First-principles data

formula & symmetry & system & method & remark & result \\
\hline
Mn2Fe2CoNi11 & Pmmm & - & r2SCAN & - & mean density of states in a window of roughly ±0.4 eV centred on E$_{F}$ 0.518 states/eV per atom; spin polarisation near the Fermi level -39.92 %; largest local spin magnetic moment μ$_{spin}$ 3.488 Bohr magnetons \\
Fe$_{4}$CoNi$_{7}$ & #2 & - & r2SCAN & - & mean density of states in a window of roughly ±0.4 eV centred on E$_{F}$ 0.743 states/eV per atom; spin polarisation near the Fermi level -63.31 %; largest local spin magnetic moment μ$_{spin}$ 3.062 Bohr magnetons \\
YScAl$_{2}$ & #123 & - & HSE03 & - & mean density of states in a window of roughly ±0.4 eV centred on E$_{F}$ 0.369 states/eV per atom \\
K3Ag2F7 & Ccce & neutral F vacancy (site 2 of 3), 24-atom cell & HSE06 & - & mean density of states in a window of roughly ±0.4 eV centred on E$_{F}$ 0.215 states/eV per atom \\
BaIrSnGe & #129 & Pd$_\text{Ir}$ center, 1/8 substitution & PBEsol & - & mean density of states in a window of roughly ±0.4 eV centred on E$_{F}$ 0.513 states/eV per atom \\
L12 TiIr$_{3}$ & - & Cu$_\text{Ir}$ center, 1/24 substitution & HSE06 & - & mean density of states in a window of roughly ±0.4 eV centred on E$_{F}$ 0.491 states/eV per atom \\
Ru5Co & P-3m1 & Cu substituting for Co, 12.5% Cu & PBEsol & - & mean density of states in a window of roughly ±0.4 eV centred on E$_{F}$ 0.943 states/eV per atom; spin polarisation near the Fermi level -6.25 %; net magnetic moment of the simulation cell (spin only) 7.373 Bohr magnetons; largest local spin magnetic moment μ$_{spin}$ 1.153 Bohr magnetons \\
Hf4AuZnC2 & P-6m2 & neutral Hf vacancy (site 1 of 2), 32-atom cell & HSE06 & - & mean density of states in a window of roughly ±0.4 eV centred on E$_{F}$ 0.459 states/eV per atom \\
TaWSe$_{3}$Te & #156 & Nb$_\text{Ta}$ center (next to 3 Se and 3 Te), 1/8 substitution & TM & doubtful: the cells may differ in a second way, such as a distortion that only some of them made, so their differences needn't come from the stated change & mean density of states in a window of roughly ±0.4 eV centred on E$_{F}$ 0.400 states/eV per atom \\
MgIrZn & #74 & Au$_\text{Ir}$ center, 8.33% Au-doped & r2SCAN+D3(BJ) & - & mean density of states in a window of roughly ±0.4 eV centred on E$_{F}$ 0.462 states/eV per atom \\
TaCo$_{2}$Al & #225 & Ge$_\text{Co}$ center, 1/16 substitution & HSE06 & - & mean density of states in a window of roughly ±0.4 eV centred on E$_{F}$ 0.137 states/eV per atom; spin polarisation near the Fermi level 67.14 %; net magnetic moment of the simulation cell (spin only) 17.04 Bohr magnetons; largest local spin magnetic moment μ$_{spin}$ 1.463 Bohr magnetons \\
SnCdSe$_{2}$ & #123 & Ga$_\text{Cd}$ center, 1/8 substitution & r2SCAN & - & mean density of states in a window of roughly ±0.4 eV centred on E$_{F}$ 0.171 states/eV per atom \\
NbRu$_{2}$Al & #225 & Co$_\text{Al}$ center, 1/8 substitution & BEEF-vdW & - & mean density of states in a window of roughly ±0.4 eV centred on E$_{F}$ 0.336 states/eV per atom; spin polarisation near the Fermi level -8.73 %; net magnetic moment of the simulation cell (spin only) 2.718 Bohr magnetons; largest local spin magnetic moment μ$_{spin}$ 1.931 Bohr magnetons \\
MnZnSnO$_{4}$ & #74 & In$_\text{Sn}$ center, 1/4 substitution & PBEsol & - & mean density of states in a window of roughly ±0.4 eV centred on E$_{F}$ 0.204 states/eV per atom; net magnetic moment of the simulation cell (spin only) 0.014 Bohr magnetons; largest local spin magnetic moment μ$_{spin}$ 3.902 Bohr magnetons \\
NbSe5 & Cmcm & - & r2SCAN & doubtful & mean density of states in a window of roughly ±0.4 eV centred on E$_{F}$ 0.366 states/eV per atom \\
VRuCoNi & #47 & neutral Co$_\text{Ru}$ center, 32-atom host supercell & PBEsol & - & mean density of states in a window of roughly ±0.4 eV centred on E$_{F}$ 0.952 states/eV per atom; spin polarisation near the Fermi level -5.86 %; net magnetic moment of the simulation cell (spin only) 5.581 Bohr magnetons; largest local spin magnetic moment μ$_{spin}$ 0.761 Bohr magnetons \\